Calculated properties

Formula  Space group  System  Functional  Result
Ta2Ru3IrAl2 intermetallic  P4mm  (110) surface plane, t_film = 6.5 Å  HSE  electronic density of states near the Fermi level (within about 0.2 eV) 0.416 states/eV per atom
CoPt2Ni intermetallic  I4/mmm  (100) surface plane, t_film = 7.5 Å  GGA-PBEsol  surface energy σ 2.52 J/m²
vanadium trioxide (V2O3)  C2/m  (001) surface plane, t_film = 12.9 Å  HISS  magnetization M 0.60 μB/atom
barium silver fluoride BaAgF5  P-1  Cl at the F position (site 2 of 5), 1 out of 20  r²SCAN  lattice parameter a 4.403 Å; length of lattice vector b 6.954 Å; unit cell dimension c 7.868 Å; average distance from the dopant atom to the nearest neighboring atom 2.228 Å; lattice volume change on a per-atom basis 5.057 %
Zn6SiGe2O12  P1  -  MACE-MPA-0 (machine-learned potential)  Hill shear modulus 30.28 GPa; E_Hill 83.02 GPa; Γ-point frequency of the computational cell's topmost phonon branch 870.8 cm⁻¹; E_mix (ref. Zn2SiO4 and Zn2GeO4, both R-3) 2.317 meV/atom; Voigt-Reuss-Hill Poisson ratio ν_VRH 0.371; polycrystalline longitudinal sound velocity 5.794 km s⁻¹
potassium palladium selenide K2PdSe2  Immm  neutral Se on the Pd site, 35-atom supercell, referenced to the pure elements  r2SCAN+rVV10  energy of formation 0.70 eV
CsGeSbBr6  P312  (11-20) surface, 10.8 Å film  HSEsol  calculated Eg^dir 3.163 eV
(11-20) RbCaCO3F surface  P-6m2  t_film = 12.8 Å  r2SCAN+D3(BJ)-ATM  ionization energy 5.82 eV
BaOsCoO6  P312  neutral Ba interstitial, 27-atom cell  r2SCAN+rVV10  net spin magnetization integrated over the cell 3 Bohr magnetons; maximum site-projected spin moment 0.887 Bohr magnetons
ZrPbO4  I41md  -  r²SCAN  electron band mass 0.29 m_e
Ca5In  P4/mmm  Ag substituting for In, 1 in 4  HSE  substitutional energy 0.52 eV
TiRh2 intermetallic  -  slab cut parallel to the (010) plane, ~8 Å thick  HSE  E_vac − EF 4.25 eV